[DFT (r2SCAN)] intermetallic SrMgGa₃ (I4̄m2, tetragonal): occupation n_4s per Ga atom = 1.2, barycentre of the filled part of the Ga 4s band referenced to the Fermi energy = -6.61 eV, occupation n_4p per Ga atom = 2.7, barycentre of the filled part of the Ga 4p band referenced to the Fermi energy = -2.69 eV
[r2SCAN+rVV10] lanthanum yttrium telluride (La₄YTe₅) (I4/m, tetragonal): Vzz(La) = 1.23 ×10²¹ V/m², quadrupole asymmetry parameter for lanthanum = 0.85, modulus of the lanthanum nuclear quadrupole coupling e²Qq/h = 6.14 MHz, highest-frequency La NQR line = 1.21 MHz, Vzz(Y) = 3.33 ×10²¹ V/m², quadrupole asymmetry parameter for yttrium = 0.00
[DFT (r2SCAN)] strontium magnesium titanium oxide (Sr₄MgTi₃O₁₂) (Im3̄m, cubic): real relative permittivity (n² − k²) at 633 nm = 3.0, ε″(633 nm) = 0.22
[DFT (r2SCAN)] zirconium rhodium carbide (Zr₃RhC) (Cmcm, orthorhombic): C11 = 245 GPa, C12 = 126 GPa, C13 = 106 GPa, C22 = 224 GPa, C23 = 118 GPa, C33 = 244 GPa
[r2SCAN+rVV10 shifted to the HSE06 gap] ordered Sr₀.₅Ca₀.₅Po (R3̄m, rhombohedral): ordinary index no at 589 nm (E ⊥ c) = 2.92, refractive index n in the crystallographic c direction at λ = 589 nm = 2.93
[DFT (r2SCAN)] K4RaH6 (Cmcm): average QTAIM atomic volume of K = 24.0 Å3, average QTAIM atomic volume of Ra = 34.7 Å3, average QTAIM atomic volume of H = 20.0 Å3
[DFT (r2SCAN)] intermetallic LaSc₂Co₉ (R3̄m, rhombohedral): logarithmic derivative of the magnetic moment with respect to volume = 0.92, inverse volume compressibility = 127 GPa
[DFT (r2SCAN)] ordered W₀.₅Mo₀.₅ (Cmme, orthorhombic): bulk resistivity times mean free path along the axis where the product is largest = 8.82 ×10⁻¹⁶ Ω m²
[r2SCAN shifted to the HSE06 gap] K₃CmF₈ (I4/mmm, tetragonal): theoretical excess of the optical onset over the energy gap = 0.03 eV, energy at which direct absorption first reaches 10 per micrometre = 1.22 eV, theoretical maximum power conversion efficiency of a 0.5 μm thick solar cell from direct absorption = 26.3 %
[DFT (r2SCAN)] Y6Pd2Al (Immm): average net Bader charge per Y atom = 1.15 e, average net Bader charge per Pd atom = -2.25 e, average net Bader charge per Al atom = -2.37 e
[DFT (r2SCAN)] intermetallic Ba₆SrCa₅ (Cmmm, orthorhombic): average volume per atom = 55.9 Å³ per atom
[DFT (r2SCAN)] intermetallic SrHfZn₄ (P6/mmm, hexagonal): imaginary dielectric function ε2 (interband only) at 3 eV = 11, imaginary dielectric function ε2 (interband only) at 5 eV = 5.7
[r2SCAN+rVV10] C₇H₂AgI₃O₂ (P2₁/c, monoclinic): Vzz(Ag) = -10.7 ×10²¹ V/m², quadrupole asymmetry parameter for silver = 0.48
[r2SCAN+rVV10] Ag3(AsF6)I2 (C2/m): modulus of the iodine nuclear quadrupole coupling e²Qq/h = 347 MHz, highest-frequency I NQR line = 104 MHz
[DFT (r2SCAN)] intermetallic ScNi₂In₂ (P4/nmm, tetragonal): bulk resistivity times mean free path along the axis where the product is largest = 48.7 ×10⁻¹⁶ Ω m²
[DFT (r2SCAN)] Ca₂AlGeAs (P2₁/m, monoclinic): B/G = 1.82, longitudinal sound velocity = 5.09 km/s, speed of sound (transverse waves) = 2.86 km/s, average speed of sound = 3.19 km/s, Debye temperature θD = 326 K, minimum lattice thermal conductivity κ_min = 0.71 W/(m K)
[DFT (r2SCAN)] MgPtAl (Pnma): average net Bader charge per Mg atom = 1.61 e, average net Bader charge per Pt atom = -3.45 e, average net Bader charge per Al atom = 1.84 e
[r2SCAN+rVV10] C5H12ClN3O2 (P21): theoretical Eg = 4.80 eV
[DFT (r2SCAN)] cerium uranium neptunium nitride (Ce₂UNpN₄) (P2/m, monoclinic): density of states at the Fermi level with spin-orbit coupling = 0.86 per eV per atom
[DFT (r2SCAN)] Ti4MnRu5 (P4/mmm) (remark: metallic, and in good metals electrons carry most of the heat): B/G = 1.95, longitudinal sound velocity = 6.46 km/s, speed of sound (transverse waves) = 3.56 km/s, average speed of sound = 3.97 km/s, Debye temperature θD = 487 K, minimum lattice thermal conductivity κ_min = 1.3 W/(m K)
[hybrid DFT (HSE06)] K3InSb2 (Ibam): theoretical min. direct gap = 1.45 eV, theoretical band gap including spin-orbit coupling = 1.24 eV, theoretical smallest same-k valence-to-conduction gap with SOC = 1.24 eV
[DFT (r2SCAN)] magnesium platinum antimonide (Mg₄Pt₅Sb₄) (R3m, rhombohedral): real relative permittivity (n² − k²) at 633 nm = -1.1, ε″(633 nm) = 11
[DFT (r2SCAN)] KGaSiO₄ (P31c, trigonal): E_hull = 0.0 meV atom⁻¹, cohesive energy per atom = 5.37 eV per atom, crystal density = 3.23 g/cm^3
[DFT (r2SCAN)] Rb₂TbGaSi₄O₁₂ (C2/c, monoclinic) (remark: 4f levels left out): E_hull = 0.0 meV atom⁻¹, crystal density = 3.83 g/cm^3